Simulation summary

Crystal	Space group	Functional	Result
AlCa	Pbcm	r2SCAN meta-GGA	ε$_2$^inter(0.5 eV) 61; ε$_2$^inter(0.75 eV) 48; ε$_2$^inter(1 eV) 35; ε$_2$^inter(1.25 eV) 27; ε$_2$^inter(1.5 eV) 24; ε$_2$^inter(2 eV) 16
Pt$_3$Pd$_3$Mg$_2$	Pmmm	r2SCAN meta-GGA	σ$_{abs}$/V for a small spherical nanoparticle in water at λ = 400–700 nm 16 μm²/μm³; σ$_{abs}$/V for a small spherical nanoparticle in water at λ = 700–1350 nm 4.1 μm²/μm³
Tc$_2$La$_3$O$_{10}$	C2/m	r2SCAN meta-GGA	mean Bader charge on lanthanum atoms 2.23 e; mean Bader charge on technetium atoms 2.32 e; mean Bader charge on oxygen atoms -1.13 e
Cs2La2HfSe6	C2/m	r2SCAN+rVV10	theoretical lowest direct energy gap with spin–orbit effects 2.32 eV